| Crystal | Symmetry | System | Functional | Result |
|---|---|---|---|---|
| Al₇AgCa₂ | P4̄m2 | - | PET-MAD-S 1.6 (machine-learned potential) | lowest zone-centre optic mode frequency (negative when imaginary) 69.16 cm⁻¹ |
| Ti₆SeO₅ | P6̄2m | - | DFT-PBEsol | lowest zone-centre optic mode frequency (negative when imaginary) 172.4 cm⁻¹ |
| AlIn₄PAs₄ | Imm2 | uniaxial ε_[100] = +3%, ε⊥ = 0 | DFT-HSE06 | lowest zone-centre optic mode frequency (negative when imaginary) 48.98 cm⁻¹ |
| In₄SSe₅ | C2/m | - | PET-MAD-S 1.6 (machine-learned potential) | lowest zone-centre optic mode frequency (negative when imaginary) -34.19 cm⁻¹ |
| NiCo₂Ru₂ | P2/m | ε_biax = -3% in the (001) plane, all other strains zero | DFT-PBEsol | lowest zone-centre optic mode frequency (negative when imaginary) 99.55 cm⁻¹ |
| Hg₃TeS₂ | C2 | - | DFT-HSE06 | lowest zone-centre optic mode frequency (negative when imaginary) 22.91 cm⁻¹ |
| ZnCdAt4 | P2221 | +3.6% shear strain between [010] and [001] | DFT-PBEsol | lowest zone-centre optic mode frequency (negative when imaginary) 16.76 cm⁻¹ |
| B1 zinc oxide | - | uniaxial [001] strain of -1% | DFT (LDA) | lowest zone-centre optic mode frequency (negative when imaginary) 229.3 cm⁻¹ |
| In₅P₂Sb₃ | I4̄m2 | - | DFT-r2SCAN | lowest zone-centre optic mode frequency (negative when imaginary) 36.01 cm⁻¹ |
| NiRuMo₂ | Pmmm | - | MACE-MPA-0 (machine-learned potential) | lowest zone-centre optic mode frequency (negative when imaginary) 93.98 cm⁻¹ |
| Pb₂CdSe₃ | P3̄m1 | - | DFT-r2SCAN | lowest zone-centre optic mode frequency (negative when imaginary) 44.66 cm⁻¹ |
| RuMg₂H₆ | Fm3̄m | - | DFT-PBEsol | lowest zone-centre optic mode frequency (negative when imaginary) 181.0 cm⁻¹; mean high-frequency relative permittivity 5.462; n_avg (long-wavelength limit, mean over directions) 2.337; extraordinary minus ordinary refractive index 0.000 |
| RuSbS | P21/c | - | DFT-PBEsol | lowest zone-centre optic mode frequency (negative when imaginary) 105.2 cm⁻¹; lattice thermal conductivity at 300 K, averaged over x, y and z 24.48 W/m-K; orientation-averaged phonon thermal conductivity at 300 K for isotopically pure material 25.26 W/m-K |
| WLuN₃ | P2₁/m | - | DFT-r2SCAN | lowest zone-centre optic mode frequency (negative when imaginary) 79.20 cm⁻¹; mean high-frequency relative permittivity 7.145; n_avg (long-wavelength limit, mean over directions) 2.673 |
| Cd₄SSe₃ | R3̄m | - | DFT-PBEsol | lowest zone-centre optic mode frequency (negative when imaginary) -52.81 cm⁻¹ |
| SnGeSi₆ | Pmm2 | - | DFT-HSE06 | lowest zone-centre optic mode frequency (negative when imaginary) 78.09 cm⁻¹ |
| Cd₅Se₃Te₂ | R3m | - | DFT-PBEsol | lowest zone-centre optic mode frequency (negative when imaginary) 20.83 cm⁻¹ |
| MnZr₃O | Pm3̄m | - | CHGNet 0.3.0 (machine-learned potential) | lowest zone-centre optic mode frequency (negative when imaginary) 80.49 cm⁻¹ |
| Zn₃CdSe₃Te | P3m1 | uniaxial ε_[112̄0] = +1.5%, ε⊥ = 0 | DFT-PBEsol | lowest zone-centre optic mode frequency (negative when imaginary) 27.63 cm⁻¹ |
| Na₂RbH₃ | Immm | uniaxial [001] strain of +0.75% | DFT-PBEsol | lowest zone-centre optic mode frequency (negative when imaginary) 73.42 cm⁻¹ |
| Zr3MoW2Si3 | Amm2 | - | PET-OMat-S (machine-learned potential) | lowest zone-centre optic mode frequency (negative when imaginary) 118.0 cm⁻¹ |
| gamma-tungsten trioxide | - | uniaxial [100] strain of -2% | DFT-PBEsol | lowest zone-centre optic mode frequency (negative when imaginary) 35.48 cm⁻¹ |
| Ca2Zr3O8 | C2/m | - | rigid-ion Morse (force field) | lowest zone-centre optic mode frequency (negative when imaginary) 137.1 cm⁻¹ |
| Be₂LiKP₂ | P3̄m1 | - | PET-OMAD-S+D3(BJ) (machine-learned potential) | lowest zone-centre optic mode frequency (negative when imaginary) 120.9 cm⁻¹ |
| ZrSrSO₆ | P312 | sheared by +2.4% between the [112̄0] and [0001] axes | DFT-PBEsol | lowest zone-centre optic mode frequency (negative when imaginary) 42.14 cm⁻¹; mean high-frequency relative permittivity 3.764; n_avg (long-wavelength limit, mean over directions) 1.940 |
| Cd₂Pb₄Se₅Te | P3̄m1 | ε_biax = +1.5% in the (0001) plane, all other strains zero | DFT-PBEsol | lowest zone-centre optic mode frequency (negative when imaginary) 24.23 cm⁻¹ |
| strontium scandate | P2₁/m | - | DFT-PBEsol | lowest zone-centre optic mode frequency (negative when imaginary) 82.40 cm⁻¹; mean high-frequency relative permittivity 4.167; n_avg (long-wavelength limit, mean over directions) 2.041 |
| lutetium arsenate | P4/nbm | - | DFT-PBEsol | lowest zone-centre optic mode frequency (negative when imaginary) 108.7 cm⁻¹ |
| Al₂In₂AsSb₃ | P4̄m2 | same cell size and shape as In₂Al₂PSb₃ | DFT-HSE06 | lowest zone-centre optic mode frequency (negative when imaginary) 47.28 cm⁻¹ |
| bismuthinite (bismuth sulfide) | Pnma | +0.75% equibiaxial strain in (100) | MACE-MPA-0+D3(BJ) (machine-learned potential) | lowest zone-centre optic mode frequency (negative when imaginary) 14.61 cm⁻¹ |
| TiZr₂Te₆ | P3̄m1 | - | r2SCAN+D3(BJ) | lowest zone-centre optic mode frequency (negative when imaginary) 22.07 cm⁻¹ |
| GaCu₂Ir | P4/mmm | - | MACE-MPA-0 (machine-learned potential) | lowest zone-centre optic mode frequency (negative when imaginary) 107.6 cm⁻¹ |